Calculated properties

[PBEsol] La-In compound La2In (Pnma), (001) slab, d_slab = 14.6 Å: density of states within about 0.2 eV of the Fermi level = 1.330 states/eV per atom
[HSE06] Y-Cu-Zn compound Y3CuZn2 (P4/mmm), (101) slab, d_slab = 13.2 Å: density of states within about 0.2 eV of the Fermi level = 0.628 states/eV per atom
[r2SCAN] La2ScGe2 (P4/mbm), (100) surface, 14.9 Å film: density of states within about 0.2 eV of the Fermi level = 0.734 states/eV per atom
[rMS-RPBEl] DyCuOSe (P4/nmm) (remark: not the ground state): density of states within about 0.2 eV of the Fermi level = 0.811 states/eV per atom, spin polarisation near the Fermi level = -88.47 %, largest spin moment on one atom = 4.730 μB